ordered Ga₀.₂Al₀.₈P₀.₆As₀.₄ (space group R3m) by DFT-LDA → formation energy -0.51 eV per atom
B19 NbPt by DFT (PBEsol) → formation energy -0.67 eV per atom
ordered Mg₀.₂Cd₀.₈Se₀.₈S₀.₂ (space group P1) by PET-OMAD-S+D3(BJ) (machine-learned potential) → formation energy -0.66 eV per atom
ordered SrMnSn₀.₂₅Ge₀.₇₅ (space group I4mm) by HSE06 hybrid DFT (remark: not the ground state; doubtful) → formation energy -0.49 eV per atom